Calculated properties

Y2NiCu3Al4 (space group P-4m2, tetragonal) by r2SCAN -> ħω_p 5.33 eV, rms electron group velocity at EF 6.00 ×10⁵ m/s, ρ·λ 10.7 ×10⁻¹⁶ Ω m², ħω_p,min 4.63 eV, largest principal plasma frequency 5.65 eV, ρλ product along the best axis 9.29 ×10⁻¹⁶ Ω m²
ScMnFeC2 (space group I-4m2, tetragonal) by r2SCAN -> ħω_p 4.17 eV, rms electron group velocity at EF 4.58 ×10⁵ m/s, ρ·λ 13.6 ×10⁻¹⁶ Ω m², ħω_p,min 3.87 eV, largest principal plasma frequency 4.72 eV, ρλ product along the best axis 10.7 ×10⁻¹⁶ Ω m²
LaIrSb (space group Pnma) by r2SCAN -> ħω_p 3.01 eV, rms electron group velocity at EF 3.84 ×10⁵ m/s, ρ·λ 21.9 ×10⁻¹⁶ Ω m², ħω_p,min 2.18 eV, largest principal plasma frequency 4.02 eV, ρλ product along the best axis 11.9 ×10⁻¹⁶ Ω m²
BaCuSb2 (space group Cmcm) by r²SCAN+rVV10 -> ħω_p 4.66 eV, rms electron group velocity at EF 9.00 ×10⁵ m/s, ρ·λ 21.8 ×10⁻¹⁶ Ω m², ħω_p,min 1.18 eV, largest principal plasma frequency 6.33 eV, ρλ product along the best axis 12.1 ×10⁻¹⁶ Ω m²
Mg7InGa5 (space group Imm2, orthorhombic) by r2SCAN -> ħω_p 5.83 eV, rms electron group velocity at EF 8.28 ×10⁵ m/s, ρ·λ 12.9 ×10⁻¹⁶ Ω m², ħω_p,min 4.53 eV, largest principal plasma frequency 6.65 eV, ρλ product along the best axis 10.6 ×10⁻¹⁶ Ω m²
Pd8AuP2 (space group C2/m, monoclinic) by r2SCAN -> ħω_p 4.00 eV, rms electron group velocity at EF 4.54 ×10⁵ m/s, ρ·λ 15.3 ×10⁻¹⁶ Ω m², ħω_p,min 3.68 eV, largest principal plasma frequency 4.31 eV, ρλ product along the best axis 13.7 ×10⁻¹⁶ Ω m²
MgPd2Si2 (space group Fmmm, orthorhombic) by r2SCAN -> ħω_p 5.16 eV, rms electron group velocity at EF 7.05 ×10⁵ m/s, ρ·λ 13.5 ×10⁻¹⁶ Ω m², ħω_p,min 4.48 eV, largest principal plasma frequency 5.75 eV, ρλ product along the best axis 11.4 ×10⁻¹⁶ Ω m²
gamma2-Cr5Al8 by r2SCAN -> ħω_p 1.46 eV, rms electron group velocity at EF 2.17 ×10⁵ m/s, ρ·λ 57.3 ×10⁻¹⁶ Ω m², ħω_p,min 1.44 eV, largest principal plasma frequency 1.47 eV, ρλ product along the best axis 55.8 ×10⁻¹⁶ Ω m²
Sr2AuSn (space group P4/mmm, tetragonal) by r2SCAN -> ħω_p 3.91 eV, rms electron group velocity at EF 6.16 ×10⁵ m/s, ρ·λ 22.2 ×10⁻¹⁶ Ω m², ħω_p,min 2.90 eV, largest principal plasma frequency 5.39 eV, ρλ product along the best axis 13.7 ×10⁻¹⁶ Ω m²
triiron silicide (space group Immm, orthorhombic) by r2SCAN -> ħω_p 5.42 eV, rms electron group velocity at EF 5.07 ×10⁵ m/s, ρ·λ 10.2 ×10⁻¹⁶ Ω m², ħω_p,min 5.08 eV, largest principal plasma frequency 5.60 eV, ρλ product along the best axis 8.86 ×10⁻¹⁶ Ω m²
BiSbAs (space group Cm) by r²SCAN+rVV10 -> ħω_p 1.24 eV, rms electron group velocity at EF 5.21 ×10⁵ m/s, ρ·λ 177 ×10⁻¹⁶ Ω m², ħω_p,min 1.09 eV, largest principal plasma frequency 1.43 eV, ρλ product along the best axis 136 ×10⁻¹⁶ Ω m²
Ca2GeSi (space group P21/m, monoclinic) by r2SCAN -> ħω_p 2.81 eV, rms electron group velocity at EF 4.59 ×10⁵ m/s, ρ·λ 30.8 ×10⁻¹⁶ Ω m², ħω_p,min 2.03 eV, largest principal plasma frequency 3.40 eV, ρλ product along the best axis 21.1 ×10⁻¹⁶ Ω m²
Ni4CuAl2 (space group P21/m, monoclinic) by r2SCAN -> ħω_p 4.40 eV, rms electron group velocity at EF 3.92 ×10⁵ m/s, ρ·λ 10.5 ×10⁻¹⁶ Ω m², ħω_p,min 4.33 eV, largest principal plasma frequency 4.48 eV, ρλ product along the best axis 10.0 ×10⁻¹⁶ Ω m²
ZrAuAl (space group P-62m, hexagonal) by r2SCAN -> ħω_p 1.06 eV, rms electron group velocity at EF 1.68 ×10⁵ m/s, ρ·λ 88.5 ×10⁻¹⁶ Ω m², ħω_p,min 0.91 eV, largest principal plasma frequency 1.31 eV, ρλ product along the best axis 64.8 ×10⁻¹⁶ Ω m²
Hf9TiIn2 (space group P4/mmm) by r2SCAN -> ħω_p 2.33 eV, rms electron group velocity at EF 2.30 ×10⁵ m/s, ρ·λ 22.3 ×10⁻¹⁶ Ω m², ħω_p,min 2.05 eV, largest principal plasma frequency 2.46 eV, ρλ product along the best axis 19.9 ×10⁻¹⁶ Ω m²
Ti2AsTe2 (space group R-3m, rhombohedral) by r²SCAN+rVV10 -> ħω_p 3.18 eV, rms electron group velocity at EF 4.46 ×10⁵ m/s, ρ·λ 22.7 ×10⁻¹⁶ Ω m², ħω_p,min 1.76 eV, largest principal plasma frequency 3.68 eV, ρλ product along the best axis 17.0 ×10⁻¹⁶ Ω m²